fergusonite LuTaO4 (C2/c), Re_Lu, 25% Re / optB88-vdW / computed width of the largest electronic gap close to E_F 2.344 eV / computed highest occupied to lowest unoccupied eigenvalue gap 0.202 eV